Calculations on perovskite SrHfO3 with 1 Zn substituting for Hf and 1 O vacancy per 8 formula units (minimum-energy configuration among those sampled, fully optimized, P1 symmetry, a ≤ b ≤ c in pseudocubic notation) with PBEsol on r2SCAN+rVV10 geometries (remark: not checked against measurements) yield an average Born effective charge of Zn along the a axis of 1.51 e, a mean zinc dynamical effective charge along the b axis of 2.75 e, a mean cc component of the Born effective charge tensor of Zn of 2.77 e, an average Born effective charge of O along the a axis of -2.56 e, a mean oxygen dynamical effective charge along the b axis of -2.66 e and a mean cc component of the Born effective charge tensor of O of -2.67 e.